{"compound": "alpha-Sr2VO4", "space_group": "I4/mmm", "system": "+0.8% biaxial strain in the (100) plane", "method": "mBEEF", "net spin moment [μB/atom]": 0.14}
{"compound": "In4PbP4Se", "space_group": "R3m, no. 160", "method": "r2SCAN-L", "remark": "doubtful", "hole eff. mass (directional harmonic avg.) [mₑ]": 0.301}
{"compound": "Mn5Sn", "space_group": "Cmmm", "method": "PBEsol", "compression modulus [GPa]": 198}
{"compound": "Zn4CsP2As", "space_group": "P4/mmm, no. 123", "method": "PBEsol+SOC", "remark": "doubtful: differences from other cells or methods may come from unequal k-meshes, smearings or other settings", "compression modulus [GPa]": 41}
{"compound": "SnTiZr2", "space_group": "P4/mmm, no. 123", "method": "r2SCAN", "cell volume per atom [Å3/atom]": 20.8}
{"compound": "NaBiSTe", "space_group": "R3m", "method": "PET-OMAD-S (machine-learned potential)", "elastic constant C44 [GPa]": 21.96, "Poisson's ratio from the Hill-averaged bulk and shear moduli": 0.238, "longitudinal sound velocity v_l (polycrystalline) [km s⁻¹]": 3.131, "transverse elastic wave velocity in the polycrystal [km s⁻¹]": 1.837, "Debye temperature derived from elastic moduli [K]": 200.5}
{"compound": "InHg2CuSe4", "space_group": "I-4, no. 82", "system": "+1% biaxial strain in the (001) plane, other dimensions held", "method": "r2SCAN", "lowest zone-centre optic mode frequency (negative when imaginary) [cm^-1]": 29.50}
{"compound": "SnFeCd", "space_group": "P4/nmm, no. 129", "method": "LDA (VWN)", "net spin moment [μB/atom]": 0.00}
{"compound": "Ni2SrF6", "space_group": "P-31m, no. 162", "method": "PET-OMat-S (machine-learned potential)", "cell volume per atom [Å3/atom]": 14.3}
{"compound": "La3O4At", "space_group": "P4/mmm", "method": "r2SCAN+D3(BJ)-ATM", "cell volume per atom [Å3/atom]": 21.2}
{"compound": "InKO2", "space_group": "R-3m, no. 166", "method": "B3LYP", "cell volume per atom [Å3/atom]": 14.9}
{"compound": "1T-titanium disulfide", "method": "vdW-DF-cx", "remark": "without LO-TO splitting", "highest phonon wavenumber at q = 0 (without LO–TO splitting) [cm^-1]": 375}